First-principles data

InAl2Ga2P3As2 (Cm)
functional: r2SCAN
volume: 22.3 Å³/atom

ordered SrZr0.5Ti0.5O3 (P4/mmm, #123)
functional: revTPSS
volume: 13.3 Å³/atom